Computed values

According to r2SCAN, the (101) KLi₃SiO₄ surface [I4/m] (remark: may be polar) has a surface energy γ of 0.76 J/m2.